At the r²SCAN level, hexagonal YNiAs (P6_3/mmc) shows an E_f of -1.16 eV per atom.

According to r2SCAN+rVV10, triclinic TlCd2Se3 (P1) has a gravimetric O2 uptake in the first step of 14.4 %.

At the PBE level, trigonal Li7Pt2As3 (P3m1) shows a calculated band gap Eg of 0.00 eV.

Experiment gives Mn2P2O7 (C2/m) a density of 3.71 g/cm³. According to r²SCAN, thortveitite-type Mn2P2O7 has a density of 3.74 g/cm3 and an E_coh per atom of 5.35 eV per atom.

At the PBE level, triclinic YCo2B2 (P-1) (spin polarisation off) shows a bulk modulus of 167 GPa.

At the HSE06 level, cubic CsNaHfCl6 (F-43m) shows a calculated minimum direct band gap of 5.40 eV.

According to r²SCAN, tetragonal BaMnRuP2 (P4/mmm) has a volume of 20.6 A^3/atom.

According to PBEsol, Na3SbS3 (R3m) has a calculated minimum direct band gap of 2.94 eV.

When CdIn2Te4 (I-4) is measured, the band gap is 1.15 eV (293 K, indirect, unpolarized, optical absorption). At the HSE06 level, defect chalcopyrite CdIn2Te4 (I-4) shows a calculated band gap Eg of 1.67 eV.

According to r²SCAN, NaLuHf2O6 (R3) has a volume of 12.8 A^3/atom.

According to r2SCAN+rVV10, orthorhombic CsAgS (Cmcm) has an E_f of -0.81 eV per atom.

At the r²SCAN level, tetragonal Cs2AuSn (I-42m) (spin polarisation off) shows an E_f of -0.34 eV per atom.

According to HSE06, CoMnS2 (R-3m) has a calculated band gap Eg of 2.31 eV.

At the PBE level, tetragonal CeRh2Si2 (I4/mmm) shows an E_f of -1.06 eV per atom.

According to r²SCAN, tetragonal LiScTiO4 (P4_322) has an E_f of -3.29 eV per atom.

According to r2SCAN+rVV10, orthorhombic LaBiO2Te (Cmcm) has a density of 8.02 g/cm3, an E_compound − E_competing phases of 20 meV/atom and an E_coh per atom of 5.17 eV per atom.